With r²SCAN, we obtain for Rh2Ti3W in P-3m1 a calculated density of 9.88 g/cm^3, an E_hull (compound itself excluded from the hull) of 17 meV per atom, a crystal binding energy relative to isolated atoms of 6.08 eV atom⁻¹ and a N(E_F) of 0.25 per eV per atom.

Calculations on La4Pb2C in I4/mmm with r²SCAN yield a calculated density of 7.25 g/cm^3, an E_hull (compound itself excluded from the hull) of 35 meV per atom, a crystal binding energy relative to isolated atoms of 4.78 eV atom⁻¹ and a N(E_F) of 0.12 per eV per atom.

Calculations on Bi2RhSr in Cmcm with r2SCAN+rVV10 yield a calculated density of 8.91 g/cm^3, an E_hull (compound itself excluded from the hull) of 47 meV per atom, a crystal binding energy relative to isolated atoms of 3.75 eV atom⁻¹ and a N(E_F) of 0.39 per eV per atom.

With vdW-DF-cx, we obtain for Pd3Se4 in R-3m a calculated density of 7.90 g/cm^3, an E_hull (compound itself excluded from the hull) of 38 meV per atom and a N(E_F) of 0.37 per eV per atom.

Calculations on Ni3TmZn9 in C2/m with r²SCAN yield a calculated density of 8.59 g/cm^3, an E_hull (compound itself excluded from the hull) of -3 meV per atom and a N(E_F) of 0.40 per eV per atom.

With r2SCAN+rVV10, we obtain for Dy2Se6Tb3 in C2/m a calculated density of 7.63 g/cm^3, an E_hull (compound itself excluded from the hull) of 0 meV per atom and a N(E_F) of 0.37 per eV per atom.

With r2SCAN+U, we obtain for O7Si2V2 in P-1 a calculated density of 3.77 g/cm^3 and an E_hull (compound itself excluded from the hull) of 44 meV per atom.

Calculations on monazite-type CaSeO4 in P21/c with r²SCAN yield a calculated density of 3.87 g/cm^3, an E_hull (compound itself excluded from the hull) of 8 meV per atom and a crystal binding energy relative to isolated atoms of 4.47 eV atom⁻¹. As measured, CaSeO4 (tetragonal, I41/a) has a density of 3.93 g/cm³.

With r²SCAN, we obtain for Ca2Co2I in P63/mmc a calculated density of 4.48 g/cm^3, an E_hull (compound itself excluded from the hull) of 52 meV per atom, a crystal binding energy relative to isolated atoms of 3.48 eV atom⁻¹ and a N(E_F) of 0.30 per eV per atom.

With r²SCAN, we obtain for Cu2HgSiSe4 in Pmn21 a calculated density of 6.19 g/cm^3, an E_hull (compound itself excluded from the hull) of -3 meV per atom and a crystal binding energy relative to isolated atoms of 3.23 eV atom⁻¹. In experiments on it, the density is 6.248 g/cm³ (wurtz-stannite, 300 K, X-ray).

Calculations on Cd2OZr4 in C2/m with r²SCAN yield a calculated density of 7.40 g/cm^3, an E_hull (compound itself excluded from the hull) of 53 meV per atom, a crystal binding energy relative to isolated atoms of 4.84 eV atom⁻¹ and a N(E_F) of 0.78 per eV per atom.

With r²SCAN, we obtain for Cd2Cu10Hg3S20Sn5 in C2 a calculated density of 5.26 g/cm^3, an E_hull (compound itself excluded from the hull) of 8 meV per atom and a crystal binding energy relative to isolated atoms of 3.39 eV atom⁻¹.